Calculated properties

When substitutional Fe (Fe_Ge) in Ge (at the measured lattice, charge -2, spin 2, about D2d symmetry, nucleus: Ge with 1 Fe at 2.40 Å and 3 Ge at 2.44 to 2.45 Å, 2.4 Å from the atom with the most spin, mean of 4 alike) is calculated with r2SCAN on HSE06 geometries (remark: the isotropic part lacks core polarization), the ⁷³Ge isotropic HF parameter a is -4.29 MHz and the uniaxial part (A∥ − A_iso)/2 of the Ge-73 hyperfine tensor is -0.08 MHz.
When a Cd atom occupying a B lattice site (Cd_B) in cubic BAs is calculated with r2SCAN with HSE06 band edges (remark: a further charge may be stable; this method missed its lab check), the highest stable charge state is 0.00 e and the lowest charge state that is stable is -1 e.
When an O vacancy with 2 N in place of 2 O beside it (charge +5; spin moment 1 μB; 1.4 Å into the amorphous InGaZnO4 from the interface; nearest its centre are O at 1.6 Å, O at 2.1 Å and N at 2.1 Å) in a stack of amorphous SiO2/amorphous InGaZnO4 heterostructure is calculated with PBEsol on HSE06 geometries (remark: atoms' shifts narrowly missed their lab check; one small model of the interface; includes a wider rearrangement of the stack; an unsure alignment; atoms move off their sites; the defect has rebonded away from its first site), the initial-state shift in the 3d binding energy of one indium atom caused by the defect centered 3.8 Å away is -0.09 eV, the initial-state shift in the 2p binding energy of one gallium atom caused by the defect centered 3.9 Å away is 0.63 eV, the initial-state shift in the 1s binding energy of one oxygen atom caused by the defect centered 3.9 Å away is 0.39 eV, the initial-state shift in the 2p binding energy of one zinc atom caused by the defect centered 4.3 Å away is 0.70 eV, the initial-state shift in the 1s binding energy of one oxygen atom caused by the defect centered 4.4 Å away is -0.18 eV and the initial-state shift in the 1s binding energy of one oxygen atom caused by the defect centered 4.5 Å away is 0.86 eV.
When the reaction Si-O + H2S → Si-SH + H-O of one molecule with one Si-O bond in amorphous La2Si2O7 (at one 1.66 Å bond picked as typical, with the attacked Si bonded to 4 O, and the leaving O to 2 Si at an angle of 118° to the bond) is calculated with r2SCAN+rVV10 (remark: barely checked against measurements; a learned potential made the glass; other bonds change too; probably about 0.2 eV too low, to judge by coupled cluster on molecules; the search is unsure in glasses with a metal; the highest of 2 saddles; a higher saddle may lie on the way), the barrier height ΔE‡ relative to the infinitely separated molecule and glass is 2.42 eV.
When an O atom (bonded to 3 In and 1 Ga; 3.92 Å from the defect) at interstitial H (charge -1; as a hydroxyl; nearest metals Ga at 2.5 Å, In at 2.6 Å, In at 2.7 Å, Ga at 2.8 Å and In at 3.5 Å) in amorphous In-Ga oxide (In:Ga = 2:1) is calculated with r2SCAN (remark: not checked against measurements; a learned potential made the glass; it may ionize in a larger cell; metals trap two of the electrons, and in HSE06 such forms are almost never as stable as charge +1; without the cell's charged background, about 0.2 eV higher per unit of positive charge; with the core hole its sign may differ), the initial-state O 1s core-level binding energy shift relative to the O average in the defect-free film is -0.11 eV and the ΔE_B(O 1s, initial state) with respect to the same site in the defect-free cell is -0.18 eV.
We ran PBEsol at r2SCAN's lattice on a S atom occupying an O lattice site (S_O) in InGaZnO4 (indium gallium zinc oxide) (P2/m) (Ga and Zn arranged in rows, Cs-symmetric defect in the 0 charge state) (remark: the structure may be metastable in r2SCAN) and found that its S–Ga bond length at the defect is 2.225 Å.
When SiC (P63mc) (6H structure, (0001)[1-100] shear strain applied, other strain components free to relax) is calculated with r2SCAN (remark: this method missed its lab check; the crystal gives way abruptly), the ideal shear strength τ_max (first peak of true stress vs. strain) is 32.9 GPa.
When one impact of a neutral 25 eV Kr atom on pristine (-111) facet of m-HfO2 (normal incidence, impact line 0.80 Å from an O atom 1.2 Å below the top and 1.59 Å from a Hf atom 1.2 Å below the top, slab at 0 K, at peak force on the projectile) is calculated with RPBE on r2SCAN geometries (remark: not checked against measurements; one trajectory, not a mean), the potential energy U, with U = 0 for the slab at rest and the projectile infinitely far away is 13.20 eV.
When the band of the Si-N stretch of NH2 bonded to Si (2 modes per cell) at the reacting site before the step N-H* + Hf(NEtMe)4 → N-Hf(NEtMe)3* + HNEtMe on Si(100)-(2×1) with coadsorbed NH2 and H (one pair per dimer, all NH2 along one edge of the dimer row) (cell area 1.2 nm²) is calculated with PBEsol (remark: not checked against measurements; rough, from few k-points), the absolute IR intensity A per cell (E ∥ surface, both directions summed) is 52 km/mol.
We ran binary-encounter-Bethe (BEB) theory on G0W0 levels//ωB97X-D3(BJ) on gaseous SnCl3(NMe2) (name: trichloro(dimethylamido)tin) (remark: not checked against measurements) and found that its incident electron energy at maximum ionization cross section is 70 eV.
When the N-C pair (N_O–C_Si) in alpha-quartz SiO2 (ground-state structure at each charge state q) is calculated with HSE06 (remark: the supercell may bias an open shell's anisotropy; not checked against measurements), the biaxial strain coefficient of the formation energy, (001) plane, tensile strain positive, charge state q = 0 is 109 meV/%, the rate of change of the formation energy with uniaxial-stress tensile strain along [100], q = 0, lowest value over orientations is 20 meV/% and the highest slope of formation energy vs. tensile strain among defect orientations, uniaxial stress along [100], charge 0 is 76 meV/%.
When *HCHO → *CH2 + *O on Ru(0001) predosed with oxygen to 11.8 atoms nm⁻² (surface cell area 1.02 nm²) is calculated with RPBE//rev-vdW-DF2 (remark: the barrier may be too high, as the path starts above the reactants' lowest state; the layer rearranges into a higher form than its reference, and a lower one may exist; the reactant is unbound in this method, so this means little), the E_a from the adsorbed reactant is 1.40 eV.
When an ordered monolayer of the sulfonic acid C18H38O3S (R-SO3H → RSO3* + H*, R = octadecyl, H* on a surface anion) on bare tetragonal SrTiO3(001), SrO-ended is calculated with rev-vdW-DF2 (remark: not checked against measurements; a small difference, which magnifies errors), the reaction energy ΔE_r per molecule inserted into the monolayer (from 2.20 to 3.30 molecules/nm², negative if downhill) is -4.1 eV and the reaction energy ΔE_r per molecule inserted into the monolayer (from 3.30 to 4.95 molecules/nm², negative if downhill) is -3.3 eV.
We ran HSE06 on Si-on-Al substitutional defect near the amorphous Al2O3/amorphous SiO2 heterointerface (4.9 Å into the amorphous Al2O3 from interface 2, at a site bonded to 5 O, Fermi level at the VBM of amorphous Al2O3, against Si and fcc Al) (remark: one site in one model; includes a wider rearrangement of the stack; not converged with the cell's size; a hybrid's energy for a metal is a doubtful reference; not checked against measurements) and found that its defect formation energy in charge state -1 is 7.93 eV.
When a Zn atom (bonded to 4 O; 2.65 Å from the defect) at interstitial H (charge -1; as H on metal; nearest metals Ga at 1.7 Å, Ga at 1.8 Å, Zn at 2.7 Å, Zn at 3.0 Å and Ga at 3.1 Å) in amorphous oxide of Ga and Zn in the atomic ratio 2:1 is calculated with LAK on r2SCAN geometries (remark: such values missed their lab check; a learned potential made the glass; usually not the lowest form at this charge), the nuclear quadrupole coupling constant C_Q of ⁶⁷Zn is 23.8 MHz.
When randomly placed Zn atoms on Al sites in Al3Sc (Pm-3m) (5.8 per 100 lattice sites, or 8% of the Al sites) is calculated with PBEsol, the root-mean-square displacement of atoms from their ideal lattice positions is 0.02 Å and the maximum principal strain of any cell against the equal-volume ideal crystal, uncertainty up to 2 percentage points is 0.1 %.
We ran r2SCAN+rVV10 on one S atom on free-standing monolayer 1H-MoS2 with O in place of one S of the upper face (transition-state structure for through-plane transport) (remark: bonds of the sheet break open; the guest pulls one of the sheet's atoms from its place; changing places with one of the sheet's atoms may be far easier) and found that its signed height above the sheet's mid-plane is -0.06 Å, its Bader net charge Q_S is -0.47 e, its S magnetic moment integrated in the PAW sphere is 0.00 Bohr magnetons, its shortest distance from the guest S to the sheet's S is 2.13 Å, its smallest separation between the guest sulfur and any molybdenum atom of the host sheet is 2.23 Å and its maximum displacement d_max of any atom in the sheet is 0.87 Å.
When a top Sn atom (originally bonded to 6 F) carrying 1 DME (DME = 1,2-dimethoxyethane) on SnF4(001) (1.65 nm² surface cell) is calculated with r2SCAN+rVV10, the Bader charge on Sn is 2.83 e, the total Bader charge on the ligands is 0.22 e, the displacement of the Sn atom away from the surface is 0.15 Å, the minimum bond length of the Sn atom to the surface is 2.08 Å and the CN of Sn to the surface (remaining bonds, excluding ligands) is 5.
We ran r2SCAN+rVV10//rev-vdW-DF2 on the elementary reaction SiH3CH3* → SiH2CH3* + H* on the Si-terminated (111) surface of C54-phase TiSi2 at a preadsorbed Ti coverage of 17.6 nm⁻² (surface cell area 1.36 nm²) (remark: the same calculation in rev-vdW-DF2 missed its lab check on clean surfaces' barriers; the program warned about an electronic state) and found that its apparent activation barrier, referenced to the gas-phase reactant is -2.32 eV.
When one nitrogen atom introduced into the amorphous Mo2C structure (single-cell value without ZPE, topmost saddle of the optimal percolation path, neighbors Mo (1.87 Å), Mo (1.98 Å), Mo (2.05 Å)) is calculated with r2SCAN (remark: not checked against measurements; a saddle's energy may be too low, if the glass itself settled; for H in metallic glasses such barriers are mostly above the measured ones; a learned potential made the glass), the permeability activation energy E_Φ per atom referenced to N2(g) is 1.39 eV.
When GaAs (F-43m) with Zr on 1.56% of the Ga sites (3.4×10²⁰ cm⁻³) (periodic array of neutral dopants, at the undoped r2SCAN lattice, no spin-orbit coupling) is calculated with r2SCAN (remark: not checked against measurements; dopant states pin the Fermi level, so the carrier count is an estimate), the mean energy of the majority-spin Zr d level in the conduction band above the valence band edge is 1.17 eV, the E_min(Zr d, majority spin, CB) − E_VBM is 1.05 eV, the top of the zirconium d level, majority spin, in the conduction band, above the valence band edge is 1.26 eV, the occupation of the majority-spin Zr d level in the conduction band is 45 % and the fraction on Zr of the Zr d level in the majority-spin conduction band is 67 %.
We ran r2SCAN-D4//rev-vdW-DF2 on the sublimation of crystalline HgI2 as intact molecules (8-formula-unit primitive cell of the layered I41/amd crystal) (remark: the same calculation in rev-vdW-DF2 missed its lab check on differences between like compounds) and found that its ΔE_sub (static, no vibrations) is 76.0 kJ mol⁻¹, its molar enthalpy of sublimation at T = 298 K is 72.4 kJ mol⁻¹ and its dispersion component (D4) of the static energy of sublimation is 30.2 kJ mol⁻¹.
We ran r2SCAN+rVV10 on wurtzite GaN with Li on 4.17% of the cation sites and Si on 8.33% of the cation sites (stress-free, one quasi-random Ga42Si4Li2N48 cell, uniform polarization reversal through the layered hexagonal structure) (remark: this method missed its lab check; real films switch at far lower fields) and found that its intrinsic coercive field for forward switching, from the steepest slope of the energy path is 41.7 MV/cm and its intrinsic switching field from the maximum slope of the energy path, backward is 43.2 MV/cm.
We ran DD-RSH-CAM on Nb on Zn's site in MgZn3Se4 (P-43m) (an ordered alloy) and found that its nearest-neighbour Nb–Se distance, charge state +3 is 2.41 Å, its Nb off-site displacement, q = +3 is 0.02 Å, its nearest-neighbour Nb–Se distance, charge state +2 is 2.47 Å, its Nb off-site displacement, q = +2 is 0.01 Å, its nearest-neighbour Nb–Se distance, charge state +1 is 2.54 Å and its Nb off-site displacement, q = +1 is 0.01 Å.
We ran r2SCAN-D4//ωB97X-D3(BJ) on the gas-phase protolysis SiH2(CH3)(N(CH3)2) + H2 → SiH3N(CH3)2 + CH4 and found that its H(products) − H(reactants) at 298 K is -8.6 kJ mol⁻¹.
We ran RPBE//rev-vdW-DF2 on the reaction Hf(CH3)(Cp)* → Hf(Cp)* + CH3* on Hf/N-terminated HfN(100) and found that its E_a from the adsorbed reactant is 0.94 eV.
When an O atom (of a hydroxyl; neighbours In at 2.28 Å (which has 6 O), In at 2.41 Å (6 O), In at 2.48 Å (6 O); H at 0.965 Å; 0.97 Å from the defect) at interstitial H (charge +1; as a hydroxyl; nearest metals In at 2.7 Å, Zn at 2.7 Å, Zn at 2.8 Å, In at 2.8 Å and In at 2.9 Å) in a-InGaZnO (In:Ga:Zn = 4:1:1) (1 eV broadening applied, energy calibrant: measured ZnO peak) is calculated with r2SCAN with half a core hole (remark: such values missed their lab check; a learned potential made the glass), the O K-edge absorption threshold (taken at a cross-section of 0.25 Mb) is 532.93 eV, the E_centroid (O K-edge XAS, 528–548 eV) is 539.22 eV, the location of the 1st of 3 maxima in the O K-edge absorption cross-section is 534.8 eV, the energy of the 2nd of 3 peaks in the O K-edge XANES is 536.3 eV and the position of the 3rd of 3 oxygen K-edge X-ray absorption peaks is 542.2 eV.
When an ordered monolayer of the alcohol C4H10O (R-OH → RO* + H*, R = butyl, H* on a surface anion) on adsorbate-free rutile-type SnO2(110) (coverage 2.33 molecules nm⁻², 1 per surface cell) is calculated with optB88-vdW on rev-vdW-DF2 geometries (remark: not checked against measurements; sensitive to the slab's thickness), the grafting energy per molecule from the vapour onto the ungrafted surface (favourable when negative) is -2.29 eV.
When a gain peak (mostly the O-H stretch of hydrogen-bonded OH bonded to two Al and Ru; the higher in wavenumber of 2 such) in the infrared difference spectrum (after less before, reacting groups only, field normal to the surface, 20 cm-1 line width) of the step O-H* + RuCp2 → O-Ru(C5H5)* + CpH on hydroxylated α-Al2O3(0001) surface with 15.3 bridging OH groups per nm² (cell area 1.4 nm²) is calculated with r2SCAN+rVV10 (remark: not checked against measurements; the product may have lower forms), the IR intensity gain per cell, expressed as a single line of equal peak height is 6.5 km/mol.
When the reaction Si-O + NH3 → Si-NH2 + H-O of one molecule with one Si-O bond in HfSiO4 (amorphous) (at one 1.59 Å bond between the attacked Si (bonded to 4 O) and the leaving O (bonded to 1 Si and 1 Hf, bond angle 117°), selected for its low transition state) is calculated with r2SCAN+rVV10 (remark: a learned potential made the glass; other bonds change too), the ΔZPE of the pre-reaction complex (vs. free molecule + bare glass) is 0.14 eV.
When an ordered monolayer of the silanetriol C4H12O3Si (O-H* + R-Si(OH)3 → O-Si(OH)2R* + H2O, R = butyl) on hydroxylated monoclinic ZrO2(-111), with 4.5 bridging OH per nm² (4.51 molecules per nm², 2 per cell) is calculated with BEEF-vdW on rev-vdW-DF2 geometries (remark: this kind of calculation missed its lab check; such changes were mostly too negative; the silanes aren't cross-linked; includes a rearrangement of the surface), the change in work function after coating, taken as the vacuum-level step with band bending neglected is 0.00 eV.
We ran HISS on C on La's site in hexagonal La2O3 (P-3m1) (net spin 2 μB at charge -3 and 1 μB at charge -4) (remark: the same atoms are lower as another defect; the host also self-traps holes; such values missed their lab check) and found that its PL FWHM (0 K, hole capture, initial charge -4) is 0.47 eV.